Within DFT-r2SCAN, MoMn3B4 (space group Pm) is found to have a shear modulus of 183 GPa and a Young's modulus of 439 GPa.
Within DFT-r2SCAN, rutile-type PdF2 (space group P42/mnm) is found to have a shear modulus of 19 GPa and a Young's modulus of 54 GPa.